{"formula": "gas-phase dissociation MgCp(OtBu)⁻ → MgCp⁻ + OtBu", "xc": "ωB97M-V//ωB97X-D3(BJ)", "remark": "not checked against measurements; the ion is at best metastable", "dissociation energy (T = 0 K) [eV]": 3.13}